Compound & Symmetry & Method & Remark & ΔEf [eV atom⁻¹] \\
\hline
YSc2In2N5 & P-1, no. 2 & LDA & doubtful: it includes the strain energy of another functional's geometry & -1.31 \\
Mn3Co3Al2 & P-4m2, no. 115 & GGA-PBEsol & - & -0.13 \\
Na2SnAs2 & Ibam & SCAN & doubtful: it includes the strain energy of another functional's geometry & -0.38 \\
EuSiN2 & P3m1, no. 156 & GGA-PBE & - & -0.62 \\
Ir2Al9 & P21/c, no. 14 & PW91 & doubtful: it includes the strain energy of another functional's geometry & -0.53 \\
LiAgH3 & R3c & PET-MAD-S 1.6 (machine-learned potential) & - & 0.11 \\
Ge4SnC3 & P3m1, no. 156 & GGA-PBE & - & 0.68 \\
HfNbTi2Si4 & Pmmm, no. 47 & LAK & doubtful: it includes the strain energy of another functional's geometry & -0.36 \\
V6CN5 & P2/m, no. 10 & SCAN & doubtful: it includes the strain energy of another functional's geometry & -1.05 \\
CrNbSe4 & P-6m2 & rVV10 & doubtful & -0.56 \\
MgSnO2 & P4mm, no. 99 & LDA & doubtful: it includes the strain energy of another functional's geometry & -1.99 \\
CdSnI4 & C2/m, no. 12 & optB88-vdW & doubtful: it includes the strain energy of another functional's geometry & -0.89 \\
BiSbTe3 & P2/m & r2SCAN+rVV10 & doubtful: it includes the strain energy of another functional's geometry & -0.19 \\
KLaHf2Se6 & P4/mmm & GGA-PBE & - & -1.40 \\
Zn5S3Se2 & Cm & GGA-PBEsol & - & -0.74 \\
Ca6SiGeN2 & Fm-3m, no. 225 & SCAN & - & -0.81 \\
Cd2TiSiO6 & Fm-3m, no. 225 & GGA-PBEsol & - & -2.09 \\
HfRu2N3 & P-3m1, no. 164 & GGA-PBE & - & -0.16 \\
Ho2Ti2Mn4Si7 & I4/mmm, no. 139 & GGA-PBE & - & -0.56 \\
Mn2AuZn & P4/mmm, no. 123 & WC & not the ground state; doubtful: it includes the strain energy of another functional's geometry & 0.07 \\
LiMg6AlO8 & P4/mmm, no. 123 & GGA-PBE & - & -2.68 \\
Na2Mn3TaO8 & P63mc, no. 186 & PBE+U & - & -2.27 \\
SrCd2S3 & Cmmm, no. 65 & LAK & doubtful: it includes the strain energy of another functional's geometry & -1.10 \\
Ta3Al5 & P4/mmm, no. 123 & r²SCAN & - & -0.28 \\